- LaNi2AsN (Cmcm), r²SCAN meta-GGA geometry, axes labelled b, c, a from longest to shortest: r2SCAN meta-GGA ρ₀λ product along a (constant mean free path approximation) 13.0 ×10⁻¹⁶ Ω m², resistivity–mean free path product for transport along b, constant-λ approximation 18.5 ×10⁻¹⁶ Ω m², ρλ along the c axis at constant λ 13.8 ×10⁻¹⁶ Ω m², resistivity-mean free path product ρλ in the constant-λ approximation (from the orientationally averaged conductivity) 14.8 ×10⁻¹⁶ Ω m²
- free-standing monolayer arsenene (buckled honeycomb): r2SCAN+rVV10 with spin–orbit coupling (remark: such values missed their lab check) absolute VBM energy (vacuum level = 0) -5.54 eV